formula  system  theory  remark  size of the quadrupole coupling C_Q of ⁷¹Ga (mean over the 7 sites where it's bonded to 4 O) [MHz]
amorphous InGaZnO₄  metal with a share of the trapped electrons at an O vacancy (charge 0)  LAK on r2SCAN geometries  such values missed their lab check; a learned potential made the glass; some sites may ionize in a larger cell; some sites include a lasting rearrangement of the glass  20.6